Simulation summary

Q: What does HSE06 hybrid DFT give for a neutral carbon self-interstitial in monoclinic HfTa5C6 (hafnium tantalum carbide) (C2/m) (36-atom cell, from the pure elements) (remark: doubtful: it includes the strain energy of another functional's geometry)?
A: The E_form is 5.4 eV.

Task: estimate the OFR2 result for a neutral interstitial hydrogen atom in monoclinic intermetallic Ag9Cu3Sn4 (Pm) (32-atom cell, from the pure elements) (remark: doubtful: it includes the strain energy of another functional's geometry).
Answer: E_form 0.6 eV

Task: estimate the r2SCAN meta-GGA result for the neutral copper vacancy in trigonal intermetallic Co2Ni3Cu (P-3m1) (36-atom cell, from the pure elements).
Answer: E_form 1.4 eV

Q: What does vdW-DF3-opt2 give for neutral antisite tungsten on the molybdenum sublattice (next to 12 Al) in orthorhombic intermetallic WMo3Cu2Al10 (Cmmm) (32-atom cell, from the pure elements) (remark: doubtful: it includes the strain energy of another functional's geometry)?
A: The E_form is 0.5 eV.

Q: What does GGA-PBEsol give for a neutral silver self-interstitial in monoclinic Ag5F3Br2 (C2/m) (30-atom cell, from the pure elements)?
A: The E_form is 0.8 eV.

Q: What does PET-MAD-S 1.6 (machine-learned potential) give for the neutral palladium vacancy in tetragonal intermetallic Sc3PdAg2 (P4/mmm) (24-atom cell, from the pure elements)?
A: The E_form is 2.6 eV.

Task: estimate the GGA-PBEsol result for the neutral barium vacancy in monoclinic BaPt2Sb2 (barium platinum antimonide) (C2/m) (40-atom cell, from the pure elements).
Answer: E_form 3.8 eV

Q: What does vdW-DF-C09 give for the neutral barium vacancy (8-fold site) in tetragonal intermetallic Ba3CaMg2 (P4/mmm) (24-atom cell, from the pure elements) (remark: doubtful: it includes the strain energy of another functional's geometry)?
A: The E_form is 2.8 eV.

Task: estimate the GGA-PBEsol result for the neutral tin vacancy in hexagonal Rh6In3B2Sn2 (P-62m) (26-atom cell, from the pure elements).
Answer: E_form 3.8 eV

Task: estimate the SCAN+rVV10 result for a neutral Al interstitial in Ga3Al4P7 (R3) (28-atom cell, from the pure elements) (remark: doubtful: it includes the strain energy of another functional's geometry).
Answer: E_form 4.3 eV

Q: What does r2SCAN+D3(BJ)-ATM give for a neutral interstitial lithium atom in orthorhombic RbHg2F5 (rubidium mercury fluoride) (Immm) (32-atom cell, from the pure elements)?
A: The E_form is -3.2 eV.

Task: estimate the r2SCAN meta-GGA result for the neutral germanium vacancy in cubic Rh2ZnGe (rhodium zinc germanide) (Fm-3m) (32-atom cell, from the pure elements) (remark: doubtful).
Answer: E_form 0.7 eV

Q: What does vdW-DF-cx give for a neutral Al interstitial in Y3Ir2NiAl3 (P31m) (27-atom cell, from the pure elements) (remark: doubtful: it includes the strain energy of another functional's geometry)?
A: The E_form is 2.2 eV.

Q: What does MACE-MPA-0 (machine-learned potential) give for a neutral Ni-on-Fe antisite in Fe3NiSi4 (R3) (32-atom cell, from the pure elements)?
A: The E_form is 0.0 eV.

Q: What does r2SCAN meta-GGA give for the neutral antimony vacancy in rhombohedral Sr2SbBr (R-3m) (28-atom cell, from the pure elements) (remark: doubtful)?
A: The E_form is 3.9 eV.

Task: estimate the HSE06 hybrid DFT result for a neutral interstitial oxygen atom in orthorhombic intermetallic YNi3Zn2 (Cmmm) (36-atom cell, from the pure elements) (remark: doubtful: it includes the strain energy of another functional's geometry).
Answer: E_form -1.4 eV